{"compound": "ZnCdSn2As4", "space_group": "No. 1", "method": "MACE-MPA-0 (machine-learned potential)", "formation energy [eV/atom]": -0.16}
{"compound": "ScPd2Ga", "space_group": "P63/mmc", "system": "(10-10) surface, 11.1 Å film", "method": "mBEEF", "density of states within about 0.2 eV of the Fermi energy [states/eV per atom]": 0.613}
{"compound": "MnMoP2", "space_group": "No. 194", "method": "HSE06 hybrid DFT", "magnetic moment [μ_B/atom]": 0.64}
{"compound": "MgAg2SiSSe3(010) slab", "space_group": "No. 8", "system": "16.2-Å-thick slab", "method": "r2SCAN meta-GGA", "surface energy per unit area [J/m^2]": 0.44}
{"compound": "Hf3Zr2TaN6", "space_group": "No. 156", "system": "V(Hf)^{0} center (site 3 of 3), 48-atom cell, chemical potentials of the pure elements", "method": "SevenNet-l3i5 (machine-learned potential)", "E_form [eV]": 3.10}
{"compound": "NbPd", "space_group": "C2/m", "method": "PET-MAD-S 1.6 (machine-learned potential)", "lowest optical phonon frequency at Γ (imaginary shown as negative) [cm-1]": 108.5}
{"compound": "InAl3PAs3", "space_group": "P3m1", "system": "neutral As vacancy (site 4 of 6), 48-atom cell, from the pure elements", "method": "MACE-MPA-0 (machine-learned potential)", "E_form [eV]": 3.70}
{"compound": "KC2N2I", "space_group": "C2/m", "system": "neutral N vacancy, 24-atom cell", "method": "AM05", "total spin moment ms of the cell [μ_B]": 0.999, "maximum spin magnetic moment on a single atom [μ_B]": 0.457}